Relaxed structures from a DFT study of interstitial Na at the Si core of the Frank partial of vacancy type in SiC (P63mc)

They can include metastable forms and reference structures, such as a clean host or a free molecule. Learned potentials proposed many of the starting structures, and made any amorphous part.

The defect in the dipole's cell (C360NaSi360, charge +3), relaxed in r2SCAN:
721
Lattice="15.9459 -19.0004 0.0069 16.0182 19.0004 0.1043 0 0 12.3107" pbc="T T T"
Si 21.264 -10.887 0.046
C 15.929 -9.078 0.033
Si 19.463 -8.443 0.047
C 14.184 -6.493 0.049
C 21.247 -8.996 0.052
Si 24.793 -8.045 0.068
C 19.463 -6.557 0.064
Si 15.967 -5.935 0.062
Si 21.211 -5.887 0.064
C 16.012 -4.064 0.09
C 21.209 -4.025 0.073
C 10.703 -3.709 0.065
Si 17.769 -3.446 0.089
Si 12.54 -3.337 0.095
C 17.846 -1.572 0.112
Si 16.106 -0.937 0.132
Si 21.247 -0.945 0.07
C 21.179 0.891 0.149
Si 19.464 1.553 0.141
C 8.99 2.867 0.118
C 14.284 3.41 0.148
C 19.475 3.421 0.124
Si 10.733 3.747 0.148
Si 21.229 3.993 0.116
Si 16.017 4.059 0.132
C 10.689 5.607 0.113
Si 7.122 5.747 0.068
C 21.27 5.848 0.104
C 16.005 5.931 0.112
Si 12.455 6.374 0.113
Si 17.762 6.574 0.104
C 7.126 7.656 0.066
C 12.466 8.255 0.095
C 17.766 8.464 0.089
Si 10.658 8.679 0.087
Si 15.989 9.076 0.089
C 10.659 10.567 0.07
C 12.685 -1.512 0.17
Si 10.975 -0.869 0.225
C 16.102 0.928 0.152
Si 14.37 1.551 0.183
C 11.042 0.919 0.282
Si 9.223 1.026 0.394
Si 6.369 0.231 1.228
C 7.996 -3.319 1.412
Si 4.468 -2.305 1.43
C 4.504 -0.356 1.358
Si 0.843 0.331 1.45
C 16.804 -16.747 1.49
C 18.626 -14.197 1.529
C 13.237 -14.03 1.521
Si 15.051 -13.478 1.528
C 9.727 -11.109 1.531
Si 13.285 -10.821 1.545
C 7.942 -8.39 1.511
Si 11.508 -8.148 1.546
C 6.162 -5.675 1.485
Si 7.967 -5.224 1.47
Si 25.425 -2.951 1.543
C 2.635 -2.902 1.46
C 6.357 2.286 1.484
Si 2.691 2.885 1.482
Si 20.417 -13.516 1.553
C 15.041 -11.571 1.551
C 20.402 -11.587 1.577
Si 18.609 -10.997 1.565
C 18.591 -9.1 1.581
C 13.26 -8.935 1.56
C 23.92 -8.744 1.604
Si 16.822 -8.461 1.577
Si 22.112 -8.309 1.595
C 16.829 -6.573 1.599
C 22.107 -6.433 1.604
C 11.511 -6.269 1.56
Si 18.591 -5.948 1.605
Si 13.329 -5.834 1.59
Si 23.851 -5.71 1.6
C 18.621 -4.073 1.626
C 13.387 -3.986 1.63
C 23.805 -3.864 1.597
Si 15.167 -3.421 1.636
Si 20.362 -3.427 1.622
Si 9.814 -3.011 1.607
C 29.135 -2.947 1.585
C 20.446 -1.563 1.642
Si 23.815 -1.091 1.559
C 30.936 -0.301 1.579
C 23.903 0.743 1.616
Si 27.728 0.691 1.551
C 27.361 2.523 1.603
Si 29.257 3.07 1.609
Si 8.043 3.31 1.632
C 22.094 3.306 1.645
Si 23.869 3.787 1.614
C 8.032 5.221 1.619
C 23.925 5.629 1.622
C 18.634 5.933 1.644
Si 25.746 6 1.623
Si 9.778 6.097 1.644
Si 15.12 6.536 1.649
Si 20.404 6.514 1.635
C 9.795 7.984 1.628
Si 7.98 8.372 1.607
C 15.121 8.424 1.632
C 20.414 8.392 1.624
Si 23.99 8.725 1.622
Si 13.326 8.938 1.63
Si 18.651 9.078 1.625
C 13.316 10.844 1.613
C 18.641 10.976 1.612
Si 11.507 11.293 1.607
Si 22.199 11.416 1.609
Si 16.859 11.629 1.61
C 11.492 13.225 1.597
C 16.844 13.554 1.596
Si 13.23 14.057 1.593
Si 18.645 14.171 1.588
Si 15.008 16.746 1.578
C 15.265 -1.556 1.676
Si 13.538 -0.916 1.708
Si 18.685 -0.945 1.656
C 13.562 0.926 1.739
C 18.647 0.92 1.678
Si 22.06 1.449 1.652
Si 16.92 1.562 1.69
C 11.676 3.322 1.698
C 16.881 3.439 1.672
Si 13.404 3.99 1.685
Si 18.62 4.061 1.659
C 13.369 5.843 1.656
C 9.946 -1.179 1.794
Si 11.823 1.508 1.797
C 8.763 -0.069 2.044
C 7.285 -0.562 2.616
Si 7.183 -2.511 2.907
Na 25.989 -0.831 2.852
Si 3.592 0.309 2.932
C 14.076 -16.672 3.041
Si 15.92 -16.077 3.039
Si 8.842 -7.848 3.049
C 8.827 -5.953 3.026
Si 5.314 -4.947 3.017
C 5.347 -3.004 2.979
C 1.741 -0.323 2.979
C 3.6 2.24 3.012
Si 5.419 2.91 3.033
C 15.925 -14.164 3.063
Si 17.729 -13.548 3.073
Si 12.384 -13.289 3.068
C 17.718 -11.635 3.099
C 12.381 -11.389 3.081
Si 15.944 -10.967 3.095
Si 21.264 -10.886 3.123
Si 10.634 -10.568 3.071
C 15.93 -9.077 3.111
C 21.247 -8.995 3.129
C 10.595 -8.683 3.078
Si 14.172 -8.369 3.105
Si 19.465 -8.441 3.125
Si 24.793 -8.043 3.141
C 19.466 -6.554 3.142
C 14.185 -6.493 3.127
C 24.79 -6.158 3.138
Si 15.968 -5.934 3.141
Si 21.214 -5.883 3.148
Si 10.654 -5.572 3.098
Si 26.507 -5.269 3.133
C 10.702 -3.709 3.143
C 26.465 -3.277 3.111
Si 28.233 -2.421 3.131
C 28.176 -0.204 3.134
Si 30.094 0.39 3.141
C 5.389 4.873 3.084
Si 7.122 5.748 3.145
C 7.126 7.657 3.144
C 10.658 10.569 3.146
Si 19.538 11.586 3.148
C 14.152 13.489 3.138
C 19.528 13.506 3.13
Si 15.939 14.179 3.134
C 15.915 16.117 3.12
Si 17.749 16.749 3.104
C 16.015 -4.064 3.17
C 21.22 -4.018 3.164
Si 17.773 -3.445 3.172
Si 22.944 -3.36 3.172
Si 12.539 -3.338 3.173
C 17.854 -1.569 3.202
C 12.683 -1.513 3.249
C 23.051 -1.49 3.21
Si 16.112 -0.938 3.217
Si 21.271 -0.944 3.201
C 16.118 0.928 3.244
C 21.211 0.894 3.19
Si 19.486 1.552 3.202
C 8.99 2.867 3.196
C 24.692 3.123 3.183
Si 26.535 3.334 3.176
C 14.288 3.41 3.227
C 19.48 3.419 3.193
Si 10.732 3.747 3.226
Si 21.232 3.991 3.175
Si 16.022 4.058 3.212
C 26.604 5.236 3.162
C 10.688 5.607 3.19
C 21.272 5.845 3.168
C 16.007 5.931 3.19
Si 23.066 6.332 3.16
Si 12.455 6.375 3.191
Si 17.764 6.572 3.182
C 23.074 8.2 3.161
C 12.465 8.257 3.173
C 17.767 8.463 3.167
Si 10.657 8.679 3.165
Si 21.317 8.958 3.161
Si 15.989 9.076 3.167
C 21.302 10.846 3.15
C 15.974 10.98 3.152
Si 14.177 11.542 3.15
Si 10.974 -0.869 3.303
Si 14.379 1.55 3.268
C 11.04 0.919 3.362
Si 24.26 1.372 3.389
Si 9.221 1.026 3.472
Si 6.367 0.231 4.306
C 4.503 -0.356 4.437
Si 7.967 -5.224 4.547
C 7.995 -3.32 4.489
C 2.634 -2.902 4.54
Si 4.467 -2.305 4.508
Si 0.838 0.33 4.535
C 16.803 -16.749 4.57
C 18.626 -14.198 4.607
C 13.24 -14.034 4.6
Si 15.046 -13.478 4.608
Si 20.416 -13.516 4.631
C 15.041 -11.57 4.629
C 9.73 -11.104 4.609
Si 18.609 -10.996 4.644
Si 13.284 -10.823 4.624
C 13.259 -8.937 4.639
C 7.941 -8.389 4.588
Si 11.508 -8.149 4.623
C 11.511 -6.27 4.637
C 6.162 -5.675 4.563
C 25.333 0.424 4.647
C 6.356 2.286 4.563
Si 2.689 2.884 4.561
C 20.402 -11.587 4.654
C 18.593 -9.098 4.66
C 23.922 -8.743 4.68
Si 16.823 -8.46 4.656
Si 22.112 -8.313 4.674
C 16.833 -6.572 4.677
C 22.109 -6.441 4.684
Si 18.595 -5.944 4.685
Si 13.329 -5.834 4.668
Si 23.857 -5.734 4.689
C 18.628 -4.069 4.707
C 13.386 -3.986 4.708
C 23.835 -3.908 4.693
Si 15.167 -3.421 4.714
Si 20.369 -3.416 4.711
Si 9.813 -3.011 4.685
Si 25.477 -3.005 4.696
C 29.13 -2.944 4.681
C 20.457 -1.549 4.748
Si 24.151 -1.145 4.723
Si 18.7 -0.941 4.746
C 30.939 -0.305 4.671
Si 27.313 0.593 4.708
Si 22.135 1.54 4.657
C 27.39 2.536 4.697
Si 29.228 3.051 4.696
Si 8.043 3.31 4.71
C 22.074 3.378 4.721
Si 23.85 3.834 4.701
Si 18.634 4.057 4.737
C 8.032 5.221 4.696
C 23.927 5.657 4.712
C 13.369 5.843 4.733
C 18.639 5.93 4.722
Si 25.747 6.01 4.701
Si 9.777 6.097 4.721
Si 15.12 6.537 4.726
Si 20.41 6.507 4.713
C 9.796 7.984 4.706
Si 7.981 8.373 4.684
C 15.12 8.424 4.709
C 20.417 8.387 4.701
Si 23.989 8.727 4.7
Si 13.326 8.939 4.709
Si 18.653 9.077 4.702
C 13.315 10.845 4.691
C 18.641 10.975 4.689
Si 11.506 11.295 4.682
Si 22.199 11.417 4.687
Si 16.859 11.629 4.689
C 11.489 13.23 4.667
C 16.843 13.555 4.675
Si 13.227 14.063 4.678
Si 18.644 14.172 4.666
Si 15.005 16.747 4.663
C 15.264 -1.557 4.754
Si 13.537 -0.917 4.785
C 13.562 0.925 4.817
C 18.71 0.927 4.77
Si 16.955 1.563 4.777
C 11.677 3.322 4.776
C 16.894 3.438 4.751
Si 13.405 3.991 4.762
C 9.944 -1.179 4.871
Si 11.823 1.507 4.875
C 8.761 -0.069 5.122
C 7.284 -0.562 5.694
Si 7.182 -2.511 5.985
Si 3.588 0.308 6.012
C 14.062 -16.688 6.118
Si 15.902 -16.089 6.116
C 15.922 -14.171 6.14
Si 12.385 -13.3 6.145
Si 8.842 -7.847 6.127
C 8.827 -5.952 6.104
Si 5.313 -4.947 6.095
C 5.347 -3.004 6.057
C 1.737 -0.324 6.061
C 3.598 2.239 6.091
Si 5.417 2.91 6.111
Si 17.725 -13.552 6.15
C 17.717 -11.637 6.176
C 12.375 -11.396 6.159
Si 15.944 -10.968 6.173
Si 21.264 -10.887 6.202
Si 10.633 -10.567 6.151
C 15.93 -9.076 6.189
C 21.248 -8.998 6.208
C 10.595 -8.683 6.156
Si 14.172 -8.369 6.183
Si 19.467 -8.439 6.204
Si 24.796 -8.05 6.224
C 14.186 -6.493 6.204
C 19.472 -6.549 6.22
C 24.798 -6.175 6.223
Si 15.969 -5.934 6.218
Si 21.224 -5.877 6.226
Si 10.654 -5.572 6.176
Si 26.519 -5.281 6.223
C 16.016 -4.063 6.247
C 21.242 -4.004 6.239
C 10.701 -3.71 6.22
Si 17.773 -3.442 6.249
Si 12.538 -3.338 6.25
Si 22.977 -3.346 6.236
C 26.493 -3.331 6.217
Si 28.174 -2.349 6.215
C 28.124 -0.262 6.206
Si 30.017 0.364 6.212
Si 24.788 1.247 6.201
C 24.652 3.044 6.234
Si 26.575 3.332 6.247
C 5.388 4.872 6.162
C 26.584 5.232 6.242
Si 7.122 5.747 6.223
Si 23.065 6.344 6.247
C 7.127 7.656 6.221
C 23.074 8.208 6.241
C 17.767 8.463 6.243
Si 10.659 8.678 6.242
Si 21.316 8.961 6.238
Si 15.989 9.076 6.245
C 10.662 10.566 6.224
C 21.301 10.847 6.227
C 15.974 10.981 6.23
Si 14.176 11.544 6.23
Si 19.537 11.587 6.225
C 14.149 13.491 6.218
C 19.528 13.506 6.208
Si 15.936 14.181 6.213
C 15.912 16.116 6.202
Si 17.744 16.749 6.184
C 17.853 -1.568 6.278
C 12.68 -1.513 6.325
C 23.148 -1.43 6.254
Si 16.112 -0.938 6.292
Si 21.353 -0.918 6.269
C 16.124 0.927 6.313
C 21.408 0.926 6.301
Si 14.383 1.55 6.341
Si 19.582 1.562 6.296
C 8.989 2.867 6.274
C 14.291 3.41 6.303
C 19.495 3.422 6.279
Si 10.732 3.747 6.303
Si 21.239 3.996 6.275
Si 16.025 4.058 6.287
C 10.688 5.607 6.267
C 16.008 5.93 6.266
C 21.275 5.85 6.257
Si 12.455 6.374 6.268
Si 17.765 6.572 6.259
C 12.467 8.255 6.25
Si 10.972 -0.869 6.38
C 11.038 0.919 6.438
Si 9.22 1.026 6.549
Si 6.366 0.23 7.384
C 4.502 -0.357 7.515
C 16.796 -16.752 7.647
C 6.162 -5.675 7.64
Si 7.967 -5.224 7.625
C 7.995 -3.32 7.567
C 2.633 -2.903 7.618
Si 4.466 -2.306 7.586
Si 0.816 0.327 7.611
C 6.356 2.285 7.64
Si 2.683 2.881 7.638
C 18.624 -14.2 7.685
C 13.237 -14.041 7.677
Si 15.041 -13.484 7.683
Si 20.414 -13.518 7.708
C 15.04 -11.573 7.705
C 20.401 -11.589 7.732
C 9.727 -11.103 7.687
Si 18.609 -10.997 7.721
Si 13.284 -10.824 7.702
C 18.593 -9.098 7.736
C 13.259 -8.937 7.714
Si 16.824 -8.459 7.733
C 7.942 -8.386 7.667
Si 11.508 -8.148 7.701
C 11.51 -6.269 7.715
Si 13.328 -5.834 7.745
C 30.915 -0.306 7.743
C 25.355 0.41 7.717
Si 18.643 14.171 7.744
Si 14.986 16.751 7.74
C 23.922 -8.749 7.759
Si 22.113 -8.313 7.751
C 16.835 -6.57 7.754
C 22.112 -6.441 7.761
Si 18.598 -5.941 7.761
Si 23.859 -5.729 7.762
C 18.634 -4.065 7.78
C 13.385 -3.987 7.784
C 23.841 -3.901 7.766
Si 15.164 -3.421 7.789
Si 20.378 -3.407 7.779
Si 9.812 -3.011 7.762
Si 25.496 -2.997 7.763
C 29.114 -2.933 7.754
C 15.258 -1.557 7.826
C 20.482 -1.537 7.797
Si 24.227 -1.133 7.77
Si 18.714 -0.94 7.809
Si 27.272 0.518 7.754
C 18.723 0.927 7.825
Si 16.962 1.563 7.837
C 27.382 2.515 7.769
Si 29.212 3.035 7.767
Si 8.042 3.31 7.787
C 16.893 3.438 7.825
C 22.083 3.357 7.825
Si 23.857 3.803 7.8
Si 13.405 3.99 7.838
Si 18.631 4.058 7.817
C 8.031 5.221 7.774
C 23.929 5.64 7.774
C 13.37 5.842 7.809
C 18.637 5.931 7.798
Si 25.745 6.009 7.789
Si 9.778 6.097 7.799
Si 15.121 6.536 7.803
Si 20.405 6.516 7.791
C 9.797 7.983 7.783
Si 7.981 8.37 7.762
C 15.122 8.423 7.787
C 20.414 8.393 7.779
Si 23.99 8.732 7.779
Si 13.328 8.937 7.786
Si 18.651 9.079 7.78
C 13.318 10.841 7.769
C 18.64 10.976 7.767
Si 11.51 11.291 7.763
Si 22.199 11.418 7.765
Si 16.858 11.63 7.766
C 11.495 13.216 7.754
C 16.842 13.555 7.753
Si 13.22 14.077 7.755
C 9.943 -1.179 7.949
Si 13.534 -0.916 7.86
C 13.561 0.925 7.888
Si 11.822 1.508 7.949
C 11.677 3.323 7.852
Si 22.185 1.518 7.962
C 8.761 -0.069 8.199
C 7.284 -0.562 8.772
C 5.347 -3.004 9.134
Si 7.183 -2.512 9.062
C 1.735 -0.325 9.133
Si 3.587 0.307 9.087
Si 24.473 1.266 9.146
C 14.053 -16.692 9.196
Si 15.894 -16.092 9.191
C 15.918 -14.173 9.217
Si 17.722 -13.554 9.227
Si 12.385 -13.294 9.219
C 12.381 -11.389 9.237
Si 15.943 -10.969 9.248
Si 10.635 -10.567 9.229
C 10.595 -8.682 9.234
Si 8.842 -7.847 9.206
C 8.827 -5.952 9.182
Si 5.314 -4.948 9.172
C 3.597 2.238 9.167
Si 5.417 2.909 9.188
C 5.388 4.872 9.239
C 17.716 -11.638 9.253
Si 21.264 -10.888 9.279
C 15.929 -9.078 9.265
C 21.247 -8.999 9.284
Si 14.171 -8.369 9.259
Si 19.467 -8.439 9.28
Si 24.797 -8.052 9.299
C 14.185 -6.493 9.281
C 19.471 -6.55 9.297
C 24.799 -6.178 9.297
Si 15.968 -5.934 9.294
Si 21.223 -5.876 9.299
Si 10.654 -5.572 9.253
Si 26.517 -5.281 9.3
C 16.013 -4.064 9.322
C 21.238 -4.003 9.311
C 10.702 -3.71 9.298
Si 17.77 -3.443 9.319
Si 12.538 -3.338 9.327
Si 22.973 -3.332 9.299
C 26.49 -3.337 9.3
Si 28.162 -2.347 9.293
C 17.846 -1.568 9.336
C 23.139 -1.419 9.296
Si 21.328 -0.922 9.347
C 28.082 -0.272 9.298
Si 29.99 0.361 9.28
C 24.7 3.086 9.308
Si 26.547 3.332 9.309
C 26.602 5.243 9.317
C 10.689 5.607 9.345
Si 7.122 5.747 9.301
C 16.007 5.93 9.343
C 21.268 5.858 9.331
Si 23.063 6.34 9.315
Si 12.456 6.373 9.345
Si 17.764 6.573 9.336
C 7.126 7.655 9.299
C 23.074 8.206 9.314
C 12.467 8.253 9.328
C 17.767 8.464 9.321
Si 10.66 8.677 9.32
Si 21.316 8.96 9.316
Si 15.989 9.076 9.322
C 10.663 10.563 9.303
C 21.301 10.847 9.306
C 15.973 10.981 9.308
Si 14.175 11.545 9.305
Si 19.537 11.586 9.303
C 14.148 13.493 9.294
C 19.528 13.506 9.285
Si 15.934 14.182 9.289
C 15.908 16.116 9.277
Si 17.741 16.748 9.259
C 12.681 -1.513 9.402
Si 16.108 -0.937 9.359
C 16.12 0.929 9.376
C 21.251 0.91 9.433
Si 14.38 1.551 9.411
Si 19.513 1.554 9.39
C 8.989 2.867 9.351
C 14.288 3.41 9.379
C 19.479 3.423 9.359
Si 10.732 3.747 9.38
Si 21.223 4.006 9.353
Si 16.023 4.057 9.363
Si 10.972 -0.869 9.457
C 11.039 0.919 9.514
Si 9.221 1.026 9.626
Si 6.367 0.23 10.461
C 7.996 -3.319 10.645
C 4.503 -0.357 10.591
C 16.798 -16.751 10.722
C 7.941 -8.389 10.744
C 6.162 -5.675 10.718
Si 7.967 -5.224 10.703
C 2.634 -2.903 10.693
Si 4.467 -2.306 10.663
Si 0.83 0.329 10.681
C 6.356 2.285 10.717
Si 2.686 2.882 10.714
C 18.624 -14.199 10.762
C 13.235 -14.042 10.754
Si 15.04 -13.484 10.759
Si 20.415 -13.517 10.785
C 15.04 -11.573 10.783
C 20.401 -11.588 10.81
C 9.729 -11.102 10.765
Si 18.608 -10.998 10.797
Si 13.285 -10.822 10.778
C 18.592 -9.1 10.813
C 13.26 -8.935 10.793
C 23.921 -8.746 10.838
Si 16.822 -8.461 10.81
Si 22.112 -8.314 10.827
Si 11.508 -8.148 10.779
C 16.83 -6.574 10.83
C 22.108 -6.444 10.837
C 11.511 -6.269 10.793
Si 18.591 -5.947 10.837
Si 13.329 -5.834 10.822
Si 23.856 -5.733 10.83
C 23.832 -3.913 10.829
Si 20.356 -3.423 10.846
Si 9.813 -3.011 10.84
Si 25.474 -2.988 10.827
C 29.114 -2.935 10.832
C 20.426 -1.563 10.849
Si 24.185 -1.13 10.83
C 30.923 -0.309 10.804
C 25.233 0.442 10.783
Si 27.176 0.55 10.803
C 27.37 2.515 10.838
Si 29.2 3.035 10.833
Si 23.857 3.822 10.839
C 23.927 5.654 10.845
Si 7.981 8.371 10.841
C 13.317 10.841 10.846
C 18.641 10.976 10.845
Si 11.509 11.291 10.842
Si 22.199 11.417 10.843
Si 16.859 11.629 10.843
C 11.493 13.218 10.835
C 16.843 13.554 10.829
Si 13.221 14.073 10.83
Si 18.644 14.171 10.821
Si 14.989 16.744 10.815
C 18.618 -4.074 10.854
C 13.386 -3.986 10.861
Si 15.166 -3.421 10.866
C 15.263 -1.556 10.902
Si 13.537 -0.916 10.937
Si 18.678 -0.942 10.876
C 18.656 0.924 10.909
Si 16.925 1.564 10.919
Si 8.043 3.309 10.865
C 11.676 3.323 10.93
C 16.882 3.439 10.905
C 22.069 3.379 10.886
Si 13.404 3.99 10.915
Si 18.622 4.061 10.895
C 8.032 5.221 10.852
C 13.369 5.842 10.887
C 18.635 5.933 10.878
Si 25.749 6.009 10.857
Si 9.778 6.097 10.877
Si 15.121 6.536 10.88
Si 20.405 6.512 10.871
C 9.796 7.983 10.861
C 15.121 8.423 10.864
C 20.415 8.391 10.858
Si 23.99 8.726 10.856
Si 13.327 8.937 10.863
Si 18.651 9.078 10.858
C 9.945 -1.179 11.027
C 13.561 0.926 10.963
Si 11.822 1.508 11.026
Si 22.09 1.537 10.996
C 8.763 -0.069 11.277
C 7.285 -0.561 11.849
Si 7.183 -2.511 12.14
Si 24.264 1.345 12.123
Si 5.314 -4.948 12.25
C 5.348 -3.004 12.211
C 1.74 -0.324 12.208
Si 3.591 0.308 12.163
C 3.599 2.239 12.244
C 14.064 -16.682 12.27
Si 15.913 -16.082 12.266
C 15.922 -14.169 12.295
Si 17.727 -13.55 12.304
Si 12.381 -13.292 12.29
C 17.717 -11.637 12.331
C 12.381 -11.39 12.314
Si 15.944 -10.969 12.325
Si 10.634 -10.568 12.306
C 10.595 -8.683 12.313
Si 14.172 -8.368 12.337
Si 8.842 -7.849 12.283
C 8.827 -5.952 12.259
Si 10.654 -5.572 12.331
Si 22.927 -3.364 12.34
C 23.012 -1.498 12.291
C 28.086 -0.264 12.34
Si 30.074 0.379 12.339
Si 5.419 2.91 12.265
C 5.389 4.873 12.317
Si 17.747 16.749 12.335
C 24.792 -6.164 12.378
Si 26.512 -5.278 12.375
C 26.475 -3.318 12.369
Si 28.171 -2.371 12.368
C 24.688 3.107 12.362
Si 26.525 3.33 12.35
C 26.601 5.235 12.395
Si 23.066 6.331 12.395
C 23.074 8.2 12.394
Si 21.317 8.959 12.394
C 21.302 10.846 12.383
C 15.974 10.98 12.385
Si 14.177 11.542 12.381
Si 19.538 11.586 12.38
C 14.152 13.488 12.368
C 19.528 13.506 12.363
Si 15.938 14.179 12.366
C 15.915 16.116 12.351
